| Crystal | Case | Method | Remark | Result |
|---|---|---|---|---|
| substrate-free Hf0.5Zr0.5O2 film 8 cation layers thick, cut parallel to the (011) plane of the monoclinic P21/c crystal | Hf/Zr alternating plane by plane, εxx = εyy = +1.5%, unpassivated | one-shot HSE06 on r2SCAN+rVV10 orbitals and geometries | this method missed its lab check; the k-mesh can miss a band edge | ionization energy from the bulk VBM at the surface with the higher vacuum level 6.95 eV; bulk-referenced IP of the surface with the lower vacuum energy 6.91 eV |
| substrate-free HfO2 film 8 cation layers thick, cut parallel to the (011) plane of the monoclinic P21/c crystal | H2O coverage of 1 per 37 Å² on each side | one-shot HSE06 on r2SCAN+rVV10 orbitals and geometries | this method missed its lab check; sensitive to the arrangement of H; the k-mesh can miss a band edge | ionisation energy I from bulk Ev (mean of top and bottom faces) 6.95 eV |